am-InGaZnO4, O atom (bonded to 2 In and 2 Zn at 1.91 to 2.28 Å), sample 6, generated by quenching, no defect introduced / HSE06 on r2SCAN geometries (remark: such values missed their lab check; a learned potential made the glass) / C_Q(¹⁷O) -2.89 MHz